Simulation summary

KRbMn2O3 in R-3m, rhombohedral, under an applied pressure of 3 GPa; GGA-PBE; cell volume per atom 21.2 A^3/atom
GeSn4S2Te3 in I4mm, at 1.5 GPa; r²SCAN; cell volume per atom 28.0 A^3/atom
Pt3IrAl4 in R3, rhombohedral, +1% [0001] uniaxial strain; GGA-PBEsol; cell volume per atom 14.4 A^3/atom
TbMo2CrFe9 in Imm2, orthorhombic; GGA-PBE; cell volume per atom 13.3 A^3/atom